Q: What does MACE-MPA-0 (machine-learned potential) give for MnGe₃Te₄ [#65]?
A: The bulk modulus B0 is 51 GPa.

Q: What does PET-OMat-S (machine-learned potential) give for MoCr₄N₅ [#187]?
A: The bulk modulus B0 is 353 GPa.

Q: What does MACE-MPA-0 (machine-learned potential) give for GaAuSc₂Ge₂ [#25]?
A: The bulk modulus B0 is 89 GPa.

Q: What does PBEsol give for LaGe₃ [#221]?
A: The bulk modulus B0 is 78 GPa.

Q: What does MACE-MPA-0 (machine-learned potential) give for Cr3Pb [Pm-3n]?
A: The bulk modulus B0 is 141 GPa.

Task: estimate the MACE-MPA-0 (machine-learned potential) result for AuAg7InPb [Pm].
Answer: bulk modulus B0 62 GPa

Q: What does r2SCAN+rVV10 give for Mg3Cd [Pm-3m] (on the lattice of Mg3Tm)?
A: The bulk modulus B0 is 19 GPa.

Task: estimate the LDA result for HgCaOS [#186].
Answer: bulk modulus B0 75 GPa